Calculated properties

compound & space group & case & theory & remark & cell volume per atom [Å^3/atom] \\
\hline
AgO$_2$ & No. 227 & - & PBE & - & 15.8 \\
Li$_2$SrTa$_2$S$_7$ & No. 139 & - & PET-MAD-S 1.6 (machine-learned potential) & - & 20.1 \\
Cd2ZnS2Se & P3m1 & - & r2SCAN & - & 24.4 \\
W$_2$O$_3$Se$_3$ & No. 35 & - & PBEsol & - & 26.3 \\
BaSrTi$_2$O$_6$ & No. 107 & - & rigid-ion Morse (force field) & doubtful & 12.5 \\
CdFe2O4 & I41/amd & +1% biaxial strain in the (001) plane & MACE-MPA-0 (machine-learned potential) & - & 12.5 \\
HfZrTi2Ge4Si4 & C222 & +1.5% uniaxial strain along [010] & r2SCAN & - & 16.2 \\
Cd$_2$ZnTe$_3$ & No. 119 & at a pressure of 4 GPa & PBEsol & - & 29.7 \\